Simulation summary

We ran PBEsol+DMFT at 600 K with a fixed double counting on Ti2MnFe3 [R-3m] (double counting: fixed, bands: pbesol, kelvin: 600) and found that its proportion of states on the magnetic ions at the poorer edge of the DMFT band gap, defined as 0 if the gap is absent or set by a broad band is 0.00 %.